PBE+D3(BJ) run on WSeS (space group P-3m1) (remark: doubtful) finished: conduction-band effective mass = 0.44 m0